Within mBEEF, monoclinic C4Se6 [P2_1/c] is found to have an onset of strong absorption (10 per μm) of 1.790 eV, a reflectance at 589 nm of 29.64 %, a refractive index at 589 nm of 3.076, an extinction coefficient at 589 nm of 0.934, a refractive index at 193 nm of 1.960 and an extinction coefficient at 193 nm of 0.773. Within HSE06, tetragonal Ba3CaS4 [P4/mmm] is found to have a bulk modulus of 46 GPa. trigonal Nb2Ru [P-3m1] was studied in HSE06, where its elastic constant C33 equals 353.1 GPa, its elastic constant C44 equals 136.2 GPa, its Poisson's ratio (Hill average) equals 0.305, its longitudinal speed of sound in a polycrystal equals 6.242 km/s, its transverse speed of sound in a polycrystal equals 3.306 km/s and its elastic Debye temperature equals 435.5 K. C4F4S3 [P-1] was studied in r²SCAN+D3(BJ), where its formation energy equals -0.5 eV/atom.